{"compound": "tetragonal TiNb₂Ga₄", "space_group": "I4/mmm", "method": "r2SCAN+SOC", "density of states within about 0.4 eV of the Fermi level [states/eV per atom]": 0.380}
{"compound": "orthorhombic Zr₂MoGe₆", "space_group": "C222", "system": "neutral Mo_Zr, 36-atom supercell", "method": "rVV10", "density of states within about 0.4 eV of the Fermi level [states/eV per atom]": 0.361}
{"compound": "Y3Pt2Au3", "space_group": "P31m", "system": "Zr substituting for Y, 1 in 9", "method": "DFT-PBEsol", "density of states within about 0.4 eV of the Fermi level [states/eV per atom]": 0.576}
{"compound": "trigonal Ta₂TiC₃", "space_group": "P3̄m1", "system": "neutral Ti_Ta (site 1 of 2), 48-atom supercell", "method": "DFT (LDA)", "density of states within about 0.4 eV of the Fermi level [states/eV per atom]": 0.311}
{"compound": "trigonal TaSnS₃Se", "space_group": "P3m1", "system": "neutral v_S (site 2 of 3), 24-atom supercell", "method": "DFT (LDA)", "remark": "doubtful", "density of states within about 0.4 eV of the Fermi level [states/eV per atom]": 0.313}
{"compound": "Sr3Pt4Al4", "space_group": "I-42m", "system": "neutral Pt interstitial, 33-atom cell", "method": "GAM", "density of states within about 0.4 eV of the Fermi level [states/eV per atom]": 0.439}
{"compound": "tetragonal PdNiGe", "space_group": "P4/nmm", "system": "Mo_Ni, site fraction 1/8", "method": "r2SCAN+rVV10", "density of states within about 0.4 eV of the Fermi level [states/eV per atom]": 0.430}
{"compound": "tetragonal Pt₉ZnIn₂", "space_group": "P4/mmm", "system": "Au_Pt (site 1 of 4), site fraction 1/18", "method": "hybrid DFT (HSE06)", "density of states within about 0.4 eV of the Fermi level [states/eV per atom]": 0.553}